Simulation summary

* P substituting for Al at the Σ3 (111)[1-10] symmetric tilt grain boundary in CsCl-type RuAl, 1.62 solute atoms per nm²: RPBE (remark: not checked against measurements) segregation energy from the same sort of site in bulk RuAl (negative if bound) at the most stable site -0.13 eV